Ba2CuF6 (Cmce), (110)-oriented surface, F-terminated, with Ba beneath, from the bulk band edges by hybrid DFT (HSE06) => electron affinity (EA) 2.5 eV
AgTi4(PO4)6 (P-1), (100)-oriented surface, terminated by AgO (out of AgO2), with O beneath, from the bulk band edges by DFT (r2SCAN) => electron affinity (EA) 7.4 eV
GaVO3 (P6_3/mmc), (10-10)-oriented surface, GaO2-terminated, with V2O2 beneath, from the bulk band edges by hybrid DFT (HSE06) => electron affinity (EA) 2.8 eV
InP4N7 (Pmn2_1), (100)-oriented surface, P-terminated, with N beneath, from the bulk band edges by DFT (r2SCAN) => electron affinity (EA) 3.3 eV
anti-ReO3 tricopper nitride, (100)-oriented surface, terminated by a half-occupied layer of Cu, with Cu2N beneath, from the bulk band edges by hybrid DFT (HSE06) => electron affinity (EA) 2.2 eV
Na(CH4ON2)Cl·H2O (C2), (20-1)-oriented surface, H-terminated, with O, H and H beneath, from the bulk band edges by r2SCAN+rVV10 => electron affinity (EA) 1.7 eV
Ba2B2O5 (barium pyroborate) (P2_1/c), (100)-oriented surface, O-terminated, with Ba and O beneath, from the bulk band edges by hybrid DFT (HSE06) => electron affinity (EA) -0.5 eV
TaVO5 (P2_1/c), (100)-oriented surface, O-terminated, with V and 2 O beneath, from the bulk band edges by DFT (r2SCAN) => electron affinity (EA) 6.2 eV
SrFeTeO6 (C2), (001) surface, ending in half a plane of Sr over O, from the bulk band edges by hybrid DFT (HSE06) => electron affinity (EA) 2.8 eV
Sr3(BO3)As (P6_3/mmc), (0001)-oriented surface, terminated by a half-occupied layer of As, with Sr beneath, from the bulk band edges by DFT (r2SCAN) => electron affinity (EA) 3.1 eV
Tl3SbS4 (P-1), (010) surface, ending in Tl over S, from the bulk band edges by r2SCAN+rVV10 => electron affinity (EA) 3.4 eV
TbN (terbium(III) nitride) (Fm-3m), (210)-oriented surface, TbN-terminated, with TbN beneath, from the bulk band edges by DFT (r2SCAN) (remark: 4f levels left out) => electron affinity (EA) 3.0 eV
Ba3Y2Cu2PtO10 (C2/m), (001)-oriented surface, terminated by a half-occupied layer of O, with Cu beneath, from the bulk band edges by hybrid DFT (HSE06) => electron affinity (EA) 2.6 eV
Be2Si2As3P (C2), (110)-oriented surface, terminated by a half-occupied layer of As, with Be beneath, from the bulk band edges by hybrid DFT (HSE06) => electron affinity (EA) 3.6 eV
Ba2Si3O8 (dibarium trisilicate) (P2_1), (100)-oriented surface, O-terminated, with Ba beneath, from the bulk band edges by DFT (r2SCAN) => electron affinity (EA) 1.2 eV
Mg5SeS4 (I4/mmm), (112)-oriented surface, terminated by a half-occupied layer of MgSe, with MgS beneath, from the bulk band edges by hybrid DFT (HSE06) => electron affinity (EA) 2.4 eV